Simulation summary

ZrTi5N6 [C2/m], compare: mixture; RPBE; volume calculated with the RPBE functional: 10.23 Å3/atom; formation energy computed using the RPBE functional: -1.495 eV per atom
schreibersite (triiron phosphide), compare: elements; RPBE; volume calculated with the RPBE functional: 11.53 Å3/atom; formation energy computed using the RPBE functional: -0.321 eV per atom; maximum local magnetic moment (RPBE): 2.35 μ_B; vs experiment: formation enthalpy -39 kcal/mol (298 K)